First-principles data

At the transition-state theory on r²SCAN+rVV10 level, the reaction [C4H9O3P]H* + Ru(EtCp)2 → [C4H9O3P]Ru(EtCp)* + EtCpH (Ru(EtCp)2 = bis(ethylcyclopentadienyl)ruthenium) at a full inhibitor layer of butylphosphonic acid (bound by BuPO3H2 + OH* → PC4H10O3* + H2O; 3.3 per nm²), less one molecule per cell, on amorphous HfO2 with 6.7 OH per nm² (1.19 nm² cell, gas at 10 Pa) (remark: not checked against measurements; from a constrained structure, not a true saddle; one patch of a glass that a learned potential made; with estimated vibrations) shows a log10 of the attempt frequency for reaction from the adsorbed state in s⁻¹ at 250 °C of 12.2 and a base-10 logarithm of the unimolecular rate constant from the adsorbed state in s⁻¹ at 250 °C of -15.4.
According to transition-state theory on r²SCAN+rVV10, the reaction RuO4 → RuO4* (in which the surface's Si-N bond parts) at a full inhibitor layer of benzotriazole (bound by benzotriazole + NH2* → C6H4N3* + NH3; 3.4 per nm²), less one molecule per cell, on a-Si3N4 surface bearing 4.3 NH2 groups and 4.3 NH groups per nm² (at a gas pressure of 10 Pa, in a 1.16 nm² simulation cell) (remark: not checked against measurements; from a constrained structure, not a true saddle; its edge-sharing tetrahedra may be unusually reactive; one patch of a glass that a learned potential made; the slab has a lower form; with estimated vibrations) has a log10 of the attempt frequency for reaction from the adsorbed state in s⁻¹ at 250 °C of 12.3 and a base-10 logarithm of the unimolecular rate constant from the adsorbed state in s⁻¹ at 250 °C of -31.6.